Computed values

We ran r2SCAN+rVV10 on a single Mg adatom on Si(111), with one CH3 on each top Si atom and found that its shortest adatom–H bond length at the saddle point of the hop with the lowest activation energy is 3.39 Å, its elevation above the unadsorbed surface's outermost atom at the activated state of the easiest hop is 3.22 Å, its Bader charge at the saddle point of the lowest-barrier hop is 0.04 e and its size of the adatom's Hirshfeld spin moment at the activated state of the easiest hop is 0.00 Bohr magnetons.